Computed values

Formula	Case	Theory	Remark	Result
low-density a-InGaZnO$_{4}$ (ρ = 5.53 g/cm³)	O atom (neighbours Ga at 1.81 Å (which has 4 O), Zn at 1.92 Å (4 O), In at 2.17 Å (4 O); 3.32 Å from the defect) at an O vacancy (charge 0; the missing O was bonded to 2 In and 1 Ga; nearest metals In at 1.5 Å, Ga at 1.7 Å, In at 2.5 Å, Zn at 3.2 Å and In at 3.5 Å)	HSE06 on r²SCAN geometries	such values missed their lab check; a learned potential made the glass	¹⁷O quadrupolar coupling constant C_Q 4.39 MHz; quadrupole asymmetry parameter η 0.82
amorphous In-Ga-Zn-O (In:Ga:Zn = 3:1:1)	O atom (bonded to 1 In and 2 Zn at 1.88 to 2.07 Å), quenched structure 2, no defects	r²SCAN with semicore states	such values missed their lab check; a learned potential made the glass; the sign means little, as η is near 1	¹⁷O quadrupolar coupling constant C_Q -5.12 MHz
amorphous In-Ga-Zn-O (In:Ga:Zn = 5:1:6)	O atom (bonded to 3 In and 1 Ga; 3.86 Å from the defect) at an O vacancy (charge +2; the missing O was bonded to 2 In and 2 Zn; nearest metals In at 2.5 Å, Zn at 2.6 Å, Zn at 2.6 Å, Zn at 2.6 Å and In at 2.7 Å)	r2SCAN	such values missed their lab check; a learned potential made the glass; the sign means little, as η is near 1	¹⁷O quadrupolar coupling constant C_Q -2.00 MHz; quadrupole asymmetry parameter η 0.90
amorphous In-Ga-Zn oxide (In:Ga:Zn = 2:2:1)	O atom (bonded to 2 In, 1 Ga and 1 Zn at 2.02 to 2.20 Å), defect-free, quenched sample 7	r2SCAN	such values missed their lab check; a learned potential made the glass	¹⁷O quadrupolar coupling constant C_Q 2.89 MHz; quadrupole asymmetry parameter η 0.84
amorphous In-Ga-Zn oxide (In:Ga:Zn = 2:1:1)	O atom (bonded to 3 In and 1 Zn at 1.97 to 2.26 Å), defect-free, quenched sample 3	r2SCAN	such values missed their lab check; a learned potential made the glass	¹⁷O quadrupolar coupling constant C_Q 1.93 MHz; quadrupole asymmetry parameter η 0.74
amorphous In-Ga-Zn-O (In:Ga:Zn = 1:1:4)	O atom (bonded to 1 In and 3 Zn; 3.00 Å from the defect) at interstitial H (charge -1; as a hydroxyl; nearest metals Zn at 2.4 Å, Zn at 2.5 Å, Ga at 2.5 Å, Ga at 2.8 Å and In at 3.2 Å)	HSE06 on r²SCAN geometries	such values missed their lab check; a learned potential made the glass; it may ionize in a larger cell; metals trap two of the electrons, and in HSE06 such forms are almost never as stable as charge +1; includes a lasting rearrangement of the glass	¹⁷O quadrupolar coupling constant C_Q -2.74 MHz
a-InGaO (In:Ga = 3:1)	O atom (bonded to 1 In and 2 Ga; 2.91 Å from the defect) at an O vacancy holding one H (charge -1; as H on metal; the missing O was bonded to 4 In; nearest metals Ga at 1.6 Å, In at 2.2 Å, In at 2.3 Å, In at 2.6 Å and In at 3.7 Å)	r2SCAN	such values missed their lab check; a learned potential made the glass; it may ionize in a larger cell; metals trap two of the electrons, and in HSE06 such forms are almost never as stable as charge +1	¹⁷O quadrupolar coupling constant C_Q 4.63 MHz; quadrupole asymmetry parameter η 0.15
amorphous Ga2O3	O atom (bonded to 3 Ga; 2.86 Å from the defect) at an O vacancy holding one H (charge +1; as H on metal; the missing O was bonded to 3 Ga; nearest metals Ga at 1.7 Å, Ga at 1.9 Å, Ga at 2.1 Å, Ga at 3.3 Å and Ga at 3.4 Å)	LAK on r²SCAN geometries	such values missed their lab check; a learned potential made the glass	¹⁷O quadrupolar coupling constant C_Q 6.12 MHz